Simulation summary

Ge migration in bulk Ru was studied in DFT (PBEsol) (remark: the same calculation in r2SCAN missed its lab check), where its activation energy including any defect formation equals 4.74 eV.
Within RPBE, Zr diffusion along the Σ5(210)[001] STGB in fcc Al (remark: the same calculation in r2SCAN missed its lab check) is found to have an activation energy including any defect formation (along [001]) of 1.27 eV and an activation energy including any defect formation (along [1-20]) of 1.46 eV.
Within RPBE, Ru diffusion in bulk Cu (remark: the same calculation in r2SCAN missed its lab check) is found to have an activation energy including any defect formation of 2.20 eV.
Hf diffusion along the coincidence interface of Rh(111) with O-terminated α-quartz SiO2(0001) (matched at 13:4 surface cells, rotated by 13.9°, SiO2 strained by -1.5% and -1.5%) was studied in DFT (PBEsol) (remark: the same calculation in r2SCAN missed its lab check; an idealized interface; metastable, as the host can rebuild around the defect), where its activation energy including any defect formation (along [-101]) equals 2.33 eV, its activation energy including any defect formation (along [1-21]) equals 2.33 eV, its activation energy in the easiest direction minus the bulk's equals -1.54 eV and its activation energy in the easiest direction minus the bulk's, plus the segregation energy equals -3.94 eV.